At the HSE06 level, interstitial Pd in ZnTe in F-43m (remark: a lower state may be missing; spin-orbit coupling matters here, and is left out; less sure for a partly filled d or f shell; this method missed its lab check) shows an ε(+/0) − E_v of 0.14 eV and an E_c − ε(+/0) of 2.19 eV.
At the harmonic transition-state theory on rev-vdW-DF2 level, the decomposition of adsorbed Ir(acac)(CO) to adsorbed Ir(CO) and adsorbed acetylacetonate on the (100) surface of iridium (acac: acetylacetonate) (remark: this method missed its lab check on barriers; the saddle is mainly another motion than the bond's breaking) shows a log10 of the forward rate coefficient in s⁻¹ at 200 °C of 6.1, a log10 of the forward rate coefficient in s⁻¹ at 300 °C of 7.4, a log10 of the forward rate coefficient in s⁻¹ at 400 °C of 8.3 and a log10 of the backward rate constant in site⁻¹ s⁻¹ at 300 °C and unit coverages of 6.8.
According to LC-ωPBE-D3(BJ)/SMD//B3LYP-D4, the aqueous cleavage of the Si-N bond of Si(NH2)2(OH)-NHSiH3 (a cluster model of silicon nitride) by acid hydrolysis with H3O⁺ (6 further explicit waters, etchant at 1 mol/L, associative path) (remark: this method missed its lab check) has a free energy of the adduct INT4 relative to the isolated reactants at 25 °C of -28.4 kJ/mol, a free energy of the fifth transition state (hydrogen transfer) with respect to the isolated reactants at 25 °C of -13.3 kJ/mol, a Gibbs free energy at 25 °C of adduct intermediate Int5 referenced to the infinitely separated reactants of -28.9 kJ/mol, a G_rel of the 6th TS (Si–N bond scission, T = 25 °C, zero at separated reactants) of -12.4 kJ/mol and a product-complex free energy at 25 °C, referenced to the free reactants of -107.1 kJ/mol.
At the LDA level, antipolar orthorhombic (Pbca) Hf0.75Zr0.25O2 with Ti on 6.25% of the cation sites (stress-free, one quasi-random Hf23Zr7Ti2O64 cell) (remark: not checked against measurements) shows a minimum pseudocubic lattice parameter of 4.938 Å, a b_pc (a_pc ≤ b_pc ≤ c_pc) of 4.993 Å and a length of the longest pseudocubic cell edge of 5.168 Å.
According to ωB97M-V//ωB97X-D3(BJ), the gas-phase reaction MoO2(acac)2 + Si(NH2)3 → MoO(acac)2 + Si(O)(NH2)3 (second reactant: a molecular model of a K centre, which is a threefold Si with an unpaired electron; surface modeled: silicon nitride; acac: acetylacetonate) (remark: not checked against measurements; the pair has a much lower bound form, so the molecule may stay on the site instead) has a reaction enthalpy ΔH_r (298 K) of -21.8 kJ/mol, a Gibbs free energy change for the reaction at 100 °C and 1 bar of -23.2 kJ/mol, a Gibbs free energy change for the reaction at 200 °C and 1 bar of -23.8 kJ/mol, a Gibbs free energy change for the reaction at 300 °C and 1 bar of -24.3 kJ/mol and a Gibbs free energy change for the reaction at 400 °C and 1 bar of -24.9 kJ/mol.
At the r2SCAN level, Rh diffusing by the vacancy mechanism in TiAl₃ in I4/mmm (begun from Rh on an Al site and an Al vacancy, lowest pair configuration with Rh relocated to an Ti site) shows a Q_Bader(Rh), lowest-energy state of -2.42 e, a μ(Rh) in the lowest-energy state of 0 Bohr magnetons, a ground-state relaxation volume of -6.4 Å^3, a nearest rhodium-aluminum separation in the lowest-energy state of 2.54 Å and a nearest rhodium-titanium separation in the lowest-energy state of 2.75 Å.
At the RPBE on r2SCAN geometries level, a Co-on-Al substitution (Co_Al) in RhAl in Pm-3m (remark: not checked against measurements) shows a Co impurity formation energy, referenced to bulk Co and bulk Al of 2.09 eV.
According to HSE06, In on Sn's site in rutile SnO2 in P42/mnm (charge +1, spin 1, about C2v symmetry, nucleus: Sn with 6 O at 2.05 to 2.08 Å, 3.64 Å from the atom with the most spin, mean of 4 alike) (remark: the isotropic part lacks core polarization) has an A(¹¹⁹Sn) principal value (smallest in magnitude) of 7.54 MHz, a ¹¹⁹Sn hyperfine A-tensor eigenvalue with the second-largest absolute value of 8.93 MHz and a tin-119 hyperfine tensor eigenvalue with the largest absolute value of 9.25 MHz.
At the r2SCAN+rVV10 level, the reaction O-H* + SiH3Me → O-SiH2Me* + H2 (first ligand exchange) on (0001) surface of α-Al₂O₃, hydroxylated with 15.3 bridging OH per nm² (periodic cell with a 1.37 nm² cross section) shows an outward dipole of the supercell after the reaction and removal of any gaseous by-product, minus that of the pre-reaction surface of -0.10 e Å.
According to RPBE//r2SCAN+rVV10, the reaction O-Sb(OEt)2* + H2O → O-Sb(OH)(OEt)* + EtOH (co-reactant's ligand exchange; following O-H* + Sb(OEt)3 → O-Sb(OEt)2* + EtOH; the grafted Sb is bonded to one O of the surface) on α-cristobalite SiO2(101) with 4.9 single silanols per nm² (1.63 nm² cell) (remark: not checked against measurements) has an E_ads before reaction (negative = bound) of -0.33 eV, a reaction energy ΔE, separated reactants → separated products of -0.07 eV, a reaction energy from separated reactants to separated products, best site found of -0.15 eV, a reaction energy to the adsorbed product state, referenced to the separated reactants, before desorption of 0.48 eV and an energy of desorption of the gaseous product of -0.55 eV.
At the LAK on r2SCAN geometries level, an O atom (bonded to 1 In and 3 Zn; 3.03 Å from the defect) at an O vacancy holding two H (charge 0; as two H on metals; the missing O was bonded to 1 In, 1 Ga and 2 Zn; nearest metals In at 2.1 Å, Zn at 2.1 Å, Zn at 2.1 Å, Ga at 2.5 Å and Zn at 3.4 Å) in amorphous In-Ga-Zn oxide (In:Ga:Zn = 1:1:2) (remark: such values missed their lab check; a learned potential made the glass) shows a C_Q(¹⁷O) of 3.92 MHz.
According to RPBE on r2SCAN geometries, a La-on-Si substitution (La_Si) in IrSi in Pnma (remark: not checked against measurements; may not be converged with the cell's size) has a La impurity formation energy, referenced to bulk La and bulk Si of 2.86 eV.
According to r2SCAN with HSE06 band edges, Mn at an interstitial site (Mnᵢ) in PbZrO₃ in Pbam (remark: a lower state may be missing; a charge may not be stable; a further charge may be stable) has a lowest stable charge state of -5 e.
At the HSE06 level, the Si-Hf pair (Si_Ge–Hf_Ge) in alpha-quartz GeO₂ in P3₁21 (charge +1, spin 1/2, about C1 symmetry, nucleus: Hf with 4 O at 1.90 to 2.10 Å, part of the defect, 2.1 Å from the atom with the most spin) (remark: HSE06, which gave the structure, may spread the hole too far; the isotropic part lacks core polarization) shows a ¹⁷⁷Hf A-tensor eigenvalue of smallest magnitude of -21.6 MHz, a principal component of A(¹⁷⁷Hf) with the second-largest magnitude of -24.5 MHz and a largest-magnitude principal value of the ¹⁷⁷Hf hyperfine tensor of -26.9 MHz.
At the PBE0-D3(BJ)/SMD//B3LYP-D4 level, the aqueous cleavage of the Ga-N bond of Ga(OH)2(H2O)-NHGa(OH)2(H2O) (a cluster model of GaN) by HF (3 further explicit waters, etchant at 1 mol/L, a path on which the metal first binds the new group) (remark: this method missed its lab check; includes the metal's uptake of water; the metal may hold too few waters; forms with a further bridge, which can be much lower, were left out) shows an activation free energy from the separated reactants to the first transition state (Ga–F bond formation) at 25 °C of 3.5 kJ/mol.
At the r2SCAN ΔSCF on r2SCAN+rVV10 geometries level, an N atom (bonded to 2 C and Si, and to Pd of the surface; one of 2 alike) of intact adsorbed SiMe2(NMe2)2 on bare Pd(111) surface (θ = 0.95 nm⁻²) (remark: its lab check passed, but had no case like this) shows a binding energy of the N 1s photoemission line (zero at the Fermi level, calibrated using one measured line) of 399.13 eV.